Calculated properties

HSE06 run on MnAl2TiO6 (R3, no. 146) (remark: not the ground state) finished: B0 = 216 GPa
vdW-DF3-opt1 run on Ba2HgMoO6 (Fm-3m, no. 225) finished: calculated lowest direct band-gap energy E_dir = 2.086 eV